Within OFR2, Li<sub>2</sub>SrCrO<sub>4</sub> (space group I-42m) is found to have a total magnetic moment per atom of 0.25 μB/atom.
zinc-blende CdS (space group F-43m) (under uniaxial strain of +3% in the [110] direction, other dimensions fixed) was studied in mTASK, where its hole conductivity effective mass (directional harmonic mean) equals 0.486 m_0. As measured, unstrained CdS (P63mc) has a hole mass of 0.8 m_e (density-of-states).
Within PBEsol+DMFT, PbMnZnF<sub>6</sub> (space group P312) is found to have a max. long-lived d moment (PM state) of 4.917 μB and a largest unscreened (instantaneous) d-shell local moment of 4.925 μB.
Within HSE06, HfSi<sub>5</sub>N<sub>8</sub> (space group I-4) (biaxially strained by +2% in the (001) plane) is found to have a calculated band gap of 4.74 eV.
Within PBEsol, Fe<sub>2</sub>Pd<sub>8</sub>Co (space group C2/m) is found to have a calculated band gap of 0.00 eV.
Ti2ZrMoSe8 (space group C2/m) (+1.5% biaxial strain in the (100) plane) was studied in HSE06, where its total magnetic moment per atom equals 0.17 μB/atom.
ZrAu3 (space group Pmmn) (-1.5% biaxial strain in the (010) plane) was studied in r²SCAN, where its distance from Au to its farthest first-shell neighbor equals 3.187 Å and its perpendicular strain ε<sub>⊥</sub> along the (010) normal equals 2.144 %.
WRuCoAl (space group Pmmm) was studied in PET-OMat-S (machine-learned potential) (remark: without LO-TO splitting), where its highest optical phonon frequency at Γ equals 354 cm^-1.
K<sub>2</sub>CdSiTe<sub>4</sub> (space group I-42m) was studied in PBEsol, where its ΔE<sub>f</sub> equals -0.59 eV per atom.
Cu<sub>2</sub>GaAlO<sub>4</sub> (space group P-3m1) (biaxially strained by +0.8% in the (0001) plane) was studied in PBE0, where its calculated minimum vertical band gap equals 4.092 eV.
Within r2SCAN+D3(BJ), C<sub>8</sub>H<sub>8</sub>I<sub>4</sub> (space group P2<sub>1</sub>/c) is found to have a cell volume per atom of 15.3 Å^3/atom.
Hg<sub>2</sub>Pt<sub>2</sub>Ga (space group Immm) was studied in r²SCAN, where its ΔE<sub>f</sub> equals -0.23 eV per atom.
Within PBEsol, MgHgTe<sub>2</sub> (space group C2/c) is found to have an a-axis lattice constant of 7.537 Å, a b-axis length of 4.636 Å, a c-axis length of 13.99 Å, a D<sub>calc</sub> of 6.609 g/cm^3, a mean NN distance of 2.718 Å and a β (conventional cell) of 99.36 °.
Within LDA, ZnNi5 (space group R32) (remark: doubtful: it includes the strain energy of another functional's geometry) is found to have a total energy with respect to the Cmmm structure of 25.51 meV/atom.
Ca2LaNbO6 (space group P21/c) (+1% uniaxial strain along [001]) was studied in TASK, where its conduction-band effective mass equals 1.28 m_0.
AuRhO2 (space group R-3m) (+1.8% shear strain between [1-100] and [0001]) was studied in SCAN0 (remark: doubtful), where its calculated minimum vertical band gap equals 3.463 eV.
Kr (space group P63/mmc) was studied in LDA, where its conduction-band effective mass equals 0.39 m_0. Measurements on Kr (solid, Fm-3m) find an electron mass of 0.5 m_e (from Wannier series of methyl iodide impurity, impurity absorption spectra).
Ga<sub>7</sub>P<sub>2</sub>N<sub>4</sub>Sb (space group R3m) was studied in PBEsol, where its DOS near E<sub>F</sub> (about ±0.4 eV) equals 0.138 states/eV per atom.
CsAgCdSe<sub>2</sub> (space group I-4m2) (in the CsAgCdTe<sub>2</sub> lattice) was studied in mTASK, where its absorption edge at α = 10 μm⁻¹ equals 3.893 eV, its R at 589 nm equals 13.89 %, its index of refraction n for 589 nm light equals 2.188, its imaginary refractive index (589 nm) equals 0.008, its index of refraction n for 193 nm light equals 2.374 and its imaginary refractive index (193 nm) equals 0.929.
Within PBEsol, FeCo<sub>2</sub>Ni<sub>9</sub> (space group P4/mmm) is found to have a C<sub>44</sub> of 157.1 GPa, a ν<sub>VRH</sub> of 0.292, a polycrystalline longitudinal elastic wave velocity v<sub>l</sub> of 6.433 km/s, a polycrystalline transverse sound velocity of 3.487 km/s and a Debye temperature from elastic wave velocities of 529.7 K.
Within HSE06, B<sub>2</sub>SbAs (space group P-4m2) is found to have a Debye temperature from elastic wave velocities of 574.5 K.
Within r2SCAN0, SrPb<sub>2</sub>Br<sub>6</sub> (space group R-3m) is found to have a calculated minimum vertical band gap of 4.467 eV.
Within r²SCAN, La<sub>4</sub>Ru<sub>4</sub>AlGa (space group C2) (biaxially strained by -2.4% in the (100) plane) is found to have a cell volume per atom of 21.8 Å^3/atom.
Rb<sub>2</sub>TaSBr<sub>5</sub> (space group I4mm) was studied in CAM-B3LYP, where its calculated band gap equals 5.79 eV.